Computed values

Crystal; Symmetry; System; Method; Remark; Heat of formation [eV atom⁻¹]
MoWIr2Rh6Ni6; I-42m; -; r2SCAN; -; 0.0
Sc2MnRh3 intermetallic; No. 65; -; LDA; doubtful: it includes the strain energy of another functional's geometry; -0.7
ordered Nb0.5Ta1.5C; No. 12; -; TPSS; doubtful: it includes the strain energy of another functional's geometry; -0.7
Zr8Cu2GaPd intermetallic; No. 89; -; AM05; doubtful: it includes the strain energy of another functional's geometry; -0.3
Y5Sc3As4P4; C2/m; -; PBEsol; -; -1.5
Pd2PtCu2 intermetallic; No. 6; -; PET-OMat-S (machine-learned potential); -; -0.1
CaIr4Zn8 intermetallic; No. 139; -; r2SCAN; -; -0.4
manganese cobalt telluride MnCoTe2; No. 115; 2D slab, 1-layer; rVV10; -; 0.1
calcium iron cobalt carbide CaFeCoC2; No. 119; -; AM05; doubtful: it includes the strain energy of another functional's geometry; -0.2
zirconium iron arsenide Zr6FeAs2; No. 189; -; mBEEF; -; -0.7
LuBiO3; Pnma; -; PBEsol; -; -2.4
Zr6MnPb2 intermetallic; No. 189; -; HSE06; -; -0.1
Ti2Ni-type Hf2Pt; -; -; r²SCAN+SOC; doubtful: it includes the strain energy of another functional's geometry; -0.9
Hf3TaSiGe; Aem2; -; r2SCAN; -; -0.7
barium platinum germanide BaPtGe3; No. 107; -; r²SCAN+SOC; doubtful: it includes the strain energy of another functional's geometry; -0.7
IrNi6CuAg4 intermetallic; No. 44; -; PET-OMat-S (machine-learned potential); -; 0.2
Y4RuPt3 intermetallic; No. 123; -; r2SCAN; -; -1.1
niobium copper phosphide Nb6CuP2; No. 189; -; HSE06; -; -0.5
Y4Ru4Ga intermetallic; No. 12; -; PBEsol; -; -0.3
strontium tin oxide SrSnO2; No. 59; -; PBEsol+D3(BJ); doubtful: it includes the strain energy of another functional's geometry; -2.1
Fe3Al5; P4/mmm; -; HSE06; doubtful: it includes the strain energy of another functional's geometry; 0.0
Mo8CP3; No. 89; -; AM05; doubtful: it includes the strain energy of another functional's geometry; -0.2
strontium silver gallium germanide SrAg2GaGe; No. 107; -; OFR2; doubtful: it includes the strain energy of another functional's geometry; -0.4
lanthanum gold zinc arsenide LaAuZnAs2; No. 156; -; r2SCAN; -; -0.8